With hybrid DFT (HSE06), we obtain for W-for-Ti substitution at the C49-TiSi₂(010)//Si(001) interface (impurity sheet density 1.69×10¹⁴ cm⁻²) (remark: an idealized interface; the same calculation in r2SCAN failed its lab check) a Δφ_Bn, doped minus clean interface of -0.04 eV.
With hybrid DFT (HSE06), we obtain for nickel replacing titanium at the interface of C54 TiSi₂(311) on Si(111) (impurity sheet density 1.3×10¹⁴ cm⁻²) (remark: another sort of site lies lower; an idealized interface; the same calculation in r2SCAN failed its lab check) a Δφ_Bn, doped minus clean interface of 0.03 eV.
Calculations on Pt-for-W substitution at the WSi₂/Si interface, WSi₂(110) ∥ Si(111) (impurity sheet density 1.95×10¹⁴ cm⁻²) with hybrid DFT (HSE06) (remark: another sort of site lies lower; a lone dopant may differ; an idealized interface; the same calculation in r2SCAN failed its lab check) yield a Δφ_Bn, doped minus clean interface of -0.01 eV.
With hybrid DFT (HSE06), we obtain for MoSi₂(110)/Si(001) contact with Se dopant atoms on interfacial Si sites (impurity sheet density 1.12×10¹⁴ cm⁻²) (remark: an idealized interface; the same calculation in r2SCAN failed its lab check) a Δφ_Bn, doped minus clean interface of -0.45 eV.
With DFT (r2SCAN), we obtain for O impurity on the N site at the Pd(001)/GaN(0001) interface (impurity sheet density 0.71×10¹⁴ cm⁻²) (remark: an idealized interface; this method failed its lab check on Si and Ge) a Δφ_Bn, doped minus clean interface of -0.06 eV.
With hybrid DFT (HSE06), we obtain for interstitial Cl at the TiN(001)/Si(001) interface (impurity sheet density 1.35×10¹⁴ cm⁻²) (remark: a coarse k-mesh; a lone dopant may differ; an idealized interface; the same calculation in r2SCAN failed its lab check) a Δφ_Bn, doped minus clean interface of 0.32 eV.
Calculations on La in place of Ti at the interface of C49-TiSi2(021) on Si(110) (1.19×10¹⁴ per cm²) with DFT (r2SCAN) (remark: an idealized interface; this method failed its lab check) yield a Δφ_Bn, doped minus clean interface of -0.03 eV.
With hybrid DFT (HSE06), we obtain for TiGe₂(010)/Ge(001) contact with Ga dopant atoms on interfacial Ge sites (impurity sheet density 1.24×10¹⁴ cm⁻²) (remark: an idealized interface; the same calculation in r2SCAN failed its lab check) a Δφ_Bn, doped minus clean interface of 0.10 eV.